orthorhombic ScFeAl in Amm2, orthorhombic, (100)-oriented surface by r2SCAN => surface energy 1.64 J/m²
cubic ordered Mg0.75Zn0.25Te in P-43m, cubic, (331)-oriented surface by r2SCAN => surface energy 0.45 J/m²
alpha-WB in I41/amd, (001) surface by r2SCAN => surface energy 2.72 J/m²
trigonal K2Ga4O7 in P-31m, trigonal, (10-10)-oriented surface by r2SCAN+rVV10 => surface energy 1.07 J/m²
orthorhombic Ca3Ag3Ga8 in Immm, orthorhombic, (012)-oriented surface by r2SCAN => surface energy 0.98 J/m²
Cu16Zn8Ge8OS31 in Cm, (100) surface by r2SCAN (remark: perhaps lowered by a distortion) => surface energy 0.57 J/m²
hexagonal Hf4GaAlC2 in P-6m2, hexagonal, (0001)-oriented surface by PBEsol => surface energy 2.02 J/m²
W5Si3 in I4/mcm, (111) surface by r2SCAN => surface energy 2.59 J/m²
monoclinic ordered In0.9375Al0.0625Sb in Cm, monoclinic, (043)-oriented surface by r2SCAN => surface energy 0.40 J/m²
monoclinic Cu2HgSnTe3Se in Cm, monoclinic, (100)-oriented surface by r2SCAN+rVV10 => surface energy 0.45 J/m²
double perovskite Ca2ScTaO6, (001)-oriented surface by r2SCAN+U+rVV10 => surface energy 1.56 J/m²
orthorhombic ordered Sc0.5Ga0.5N in Pna21, orthorhombic, (100)-oriented surface by r2SCAN => surface energy 1.57 J/m²
Cu4MnTe4 in I-42m, (213) surface by r2SCAN+rVV10 => surface energy 0.51 J/m²
KTl(CN)4 in I41/a, (101) surface by r2SCAN+rVV10 => surface energy 0.17 J/m²
tetragonal Be2GeSiN4 in I-4, tetragonal, (112)-oriented surface by r2SCAN+rVV10 (remark: may be polar) => surface energy 3.36 J/m²
C14 Nb2Ni3Si, (20-21)-oriented surface by r2SCAN => surface energy 2.57 J/m²
monoclinic V3W4Mo4 in C2/m, monoclinic, (311)-oriented surface by r2SCAN => surface energy 3.22 J/m²
trigonal Fe2Si in P-3m1, trigonal, (01-12)-oriented surface by r2SCAN => surface energy 2.07 J/m²
monoclinic LiTl7Ti8W8O40F8 in Cm, monoclinic, (110)-oriented surface by r2SCAN (remark: may be polar) => surface energy 0.98 J/m²
ScMnPt2 in I4/mmm, (100) surface by r2SCAN => surface energy 1.36 J/m²
orthorhombic La2MgCo2 in Cmmm, orthorhombic, (010)-oriented surface by PBEsol => surface energy 0.71 J/m²
cubic Ti8ON7 in Fm-3m, cubic, (100)-oriented surface by r2SCAN+rVV10 => surface energy 1.83 J/m²
rhombohedral BaSrCuSi in R3m, rhombohedral, (0001)-oriented surface by PBEsol => surface energy 0.30 J/m²
trigonal Zr6N in P-3m1, trigonal, (10-11)-oriented surface by r2SCAN => surface energy 1.93 J/m²